| crystal | space group | case | method | remark | result |
|---|---|---|---|---|---|
| cubic O3SrTi | Pm-3m | Pd dopant on a Sr site | HSE06 | - | distance between Pd and its nearest neighbor O in the +2 charge state 1.86 Å; displacement of Pd from the lattice site in charge state +2 1.05 Å; distance between Pd and its nearest neighbor O in the +1 charge state 2.04 Å; displacement of Pd from the lattice site in charge state +1 0.98 Å; distance between Pd and its nearest neighbor O in the 0 charge state 2.01 Å; displacement of Pd from the lattice site in charge state 0 1.52 Å |
| rhombohedral BaO3Ti | R3m | Pd dopant on a Ti site | DD-RSH-CAM | this charge state isn't settled | distance between Pd and its nearest neighbor O in the +2 charge state 1.95 Å; displacement of Pd from the lattice site in charge state +2 0.17 Å; distance between Pd and its nearest neighbor O in the 0 charge state 1.97 Å; displacement of Pd from the lattice site in charge state 0 0.18 Å; distance between Pd and its nearest neighbor O in the -2 charge state 2.20 Å; displacement of Pd from the lattice site in charge state -2 0.14 Å |
| HfO4Zr | Cmmm | Pd dopant on a Hf site | HSE06 | - | distance between Pd and its nearest neighbor O in the 0 charge state 2.02 Å; displacement of Pd from the lattice site in charge state 0 0.00 Å; distance between Pd and its nearest neighbor O in the -1 charge state 2.04 Å; displacement of Pd from the lattice site in charge state -1 0.00 Å; distance between Pd and its nearest neighbor O in the -2 charge state 2.17 Å; displacement of Pd from the lattice site in charge state -2 0.00 Å |
| ferroelectric LiNbO3 | R3c | Pd in an interstitial position | r2SCAN | the guest may have taken a host atom's site | distance between Pd and its nearest neighbor O in the +4 charge state 1.98 Å; distance between Pd and its nearest neighbor O in the +3 charge state 2.03 Å; distance between Pd and its nearest neighbor O in the +2 charge state 2.15 Å; distance between Pd and its nearest neighbor O in the 0 charge state 2.03 Å |
| rhombohedral YOF | R-3m | interstitial Pd | DD-RSH-CAM | - | distance between Pd and its nearest neighbor O in the +4 charge state 2.01 Å; distance between Pd and its nearest neighbor O in the +3 charge state 2.03 Å; distance between Pd and its nearest neighbor O in the +2 charge state 2.04 Å; distance between Pd and its nearest neighbor O in the +1 charge state 2.13 Å; distance between Pd and its nearest neighbor O in the 0 charge state 2.21 Å; distance between Pd and its nearest neighbor F in the -2 charge state 2.53 Å |
| wurtzite BeO | P63mc | Pd on Be's site | DD-RSH-CAM | this charge state isn't settled | distance between Pd and its nearest neighbor O in the 0 charge state 2.01 Å; displacement of Pd from the lattice site in charge state 0 0.16 Å; distance between Pd and its nearest neighbor O in the -1 charge state 2.04 Å; displacement of Pd from the lattice site in charge state -1 0.04 Å; distance between Pd and its nearest neighbor O in the -2 charge state 2.08 Å; displacement of Pd from the lattice site in charge state -2 0.16 Å |
| t-O2Zr | - | Pd dopant on a Zr site | r2SCAN | this charge state isn't settled | distance between Pd and its nearest neighbor O in the +6 charge state 1.89 Å; displacement of Pd from the lattice site in charge state +6 0.76 Å |